Ra3Sn in Pnma, (010) surface by DFT-r2SCAN -> surface energy σ 0.32 J/m²
LiZnTiVN4 in Pc, No. 7, (011) face by DFT-r2SCAN (remark: may be polar) -> surface energy σ 1.61 J/m²